Within DFT-PBEsol, TaRhCoZn (I-4m2) is found to have a bulk modulus K of 235 GPa.
Ba6SrMg2Ca3 (Imm2, #44) was studied in DFT-r2SCAN, where its bulk modulus K equals 12 GPa.